The reaction O-SiH(NMe2)2* + H2O + H2O → O-SiH(NMe2)(OH)* + HNMe2 + H2O (co-reactant's ligand exchange; following O-H* + SiH(NMe2)3 → O-SiH(NMe2)2* + HNMe2; the grafted Si is bonded to one O of the surface) on silanol-terminated SiO2(101) in the α-cristobalite structure, αOH = 4.9 OH/nm² (single silanols only) (1.63 nm² cell) was studied in transition-state theory on RPBE//r2SCAN+rVV10 (remark: r2SCAN+rVV10 missed its lab check on barriers; the products lie above the transition state), where its log10(k/s⁻¹) from the adsorbed state at 100 °C equals -6.7, its log10(k/s⁻¹) from the adsorbed state at 200 °C equals -3.0, its log10(k/s⁻¹) from the adsorbed state at 300 °C equals -0.7 and its log10(k/s⁻¹) from the adsorbed state at 400 °C equals 1.0.
Within transition-state theory on HSE06-D3(BJ)//r2SCAN+rVV10, the reaction C2H2(g) → C2H2* (addition to dangling bonds; one C atom bonds to each site) at the two atoms of one dimer (bare Ge and bare Ge) on otherwise H-terminated Si(001)-(2×1) (2.36 nm² cell) (remark: r2SCAN+rVV10 missed its lab check on barriers) is found to have a log10(k/s⁻¹) from the adsorbed state at 800 °C of 10.7 and a log10(k/s⁻¹) from the adsorbed state at 1000 °C of 10.9.
The reaction GeH3* + H* → GeH2* + H2(g) (elimination from an adsorbed fragment; the group's H leaves with the other site's H, and its Ge atom bonds to that site) at two neighbouring rebonded atoms at a step's foot (Si-GeH3 and Si-H) on H-covered Si(001)-(2×1) with rebonded SB step edges, apart from the reacting sites (4.73 nm² cell) was studied in transition-state theory on HSE06-D3(BJ)//r2SCAN+rVV10 with a CCSD(T) cluster correction (remark: not checked against measurements), where its log10 of the rate coefficient for crossing the barrier, in s⁻¹, at 400 °C equals -9.5, its log10 of the rate coefficient for crossing the barrier, in s⁻¹, at 600 °C equals -4.3, its log10 of the rate coefficient for crossing the barrier, in s⁻¹, at 800 °C equals -1.1 and its log10 of the rate coefficient for crossing the barrier, in s⁻¹, at 1000 °C equals 1.2.